DFT results

near-interface N vacancy in Si3N4/Si(111), 5.4 Å into the amorphous Si3N4 from interface 1, at a site bonded to 3 Si by HISS (remark: one site in one model; shallow levels aren't counted; the defect moves or rebonds away from this site) -> stable charge state at the Si VBM 1 e, defect charge state with the Fermi level at the Si conduction band edge -1 e
extra hydrogen atom in an interstitial position near the (001) Si/SiO2 boundary (atomistic model 2), 1.1 Å into the Si from interface 1, bonded to 2 Si at charge +1, bonded to 1 Si at charge -1 by TASK (remark: one site in one model; shallow levels aren't counted; includes a wider rearrangement of the stack; its depth differs with its charge) -> stable charge state at the Si VBM 1 e, defect charge state with the Fermi level at the Si conduction band edge -1 e
interstitial H near the interfaces of the HfO2/SiO2/Si(001) structure, 4.8 Å into the amorphous HfO2 from interface 2, the first interface of SiO2 with HfO2, bonded to 1 O at charge +1, bonded to 3 Hf at charge -1 by HSE06 (remark: one site in one model; shallow levels aren't counted) -> stable charge state at the Si VBM 1 e, defect charge state with the Fermi level at the Si conduction band edge -1 e
V_O with OH added near the Si4O5N2/Si(001) interface, 0.3 Å into the amorphous Si4O5N2 from interface 1 by r2SCAN (remark: one site in one model; shallow levels aren't counted; a lower structure may be missing; its depth differs with its charge) -> stable charge state at the Si VBM 0.00 e, defect charge state with the Fermi level at the Si conduction band edge -1 e
vacancy on the Si site near the interface of the ZrO2/SiO2 layers on Si(001), 1.7 Å into the Si from interface 1, the upper (001) face of Si against SiO2, at a site bonded to 4 Si by HSE06 (remark: one site in one model; shallow levels aren't counted; a nearby site is lower; a lower state of another sort isn't counted; the defect moves or rebonds away from this site; includes a wider rearrangement of the stack) -> stable charge state at the Si VBM 1 e, defect charge state with the Fermi level at the Si conduction band edge -1 e
interstitial H near the interfaces of the Hf0.5Zr0.5O2/SiO2/Si(001) structure, 3.1 Å into the amorphous Hf0.5Zr0.5O2 from interface 2, the first interface of SiO2 with Hf0.5Zr0.5O2, bonded to 1 O at charge +1, bonded to 2 Hf + 1 Zr at charge -1 by HISS (remark: one site in one model; shallow levels aren't counted) -> stable charge state at the Si VBM 1 e, defect charge state with the Fermi level at the Si conduction band edge -1 e
a Si vacancy near the interface of Al2O3 on Si(001), 1.8 Å into the Si from interface 2, the lower (001) face of Si against Al2O3, at a site bonded to 4 Si by HISS (remark: one site in one model; shallow levels aren't counted; a nearby site is lower; a lower state of another sort isn't counted; the defect moves or rebonds away from this site; includes a wider rearrangement of the stack; the carrier is trapped on other atoms nearby) -> stable charge state at the Si VBM 0.00 e, defect charge state with the Fermi level at the Si conduction band edge -1 e